According to HSE06, stillwellite-type lead borophosphate (pressurized to 1.5 GPa) has a theoretical smallest direct gap of 6.210 eV. In the lab, Al2SiO5 (Pnnm) shows a band gap of 9.2 eV (andalusite, 300 K, normal-incidence specular reflectance). At the WC level, Al₂SiO₅ in Pnnm, no. 58 shows a theoretical smallest direct gap of 4.985 eV. At the r2SCAN-L level, Rb₅AgO₂Se in P4/mmm, no. 123 shows a theoretical smallest direct gap of 1.408 eV. At the r²SCAN level, Zr₂RuNiBi₂ in I-42d, no. 122 shows a theoretical smallest direct gap of 0.804 eV.